Computed values

* Al2InGaTeSe3, 2D form: r2SCAN+rVV10 (remark: doubtful) electron affinity 3.92 eV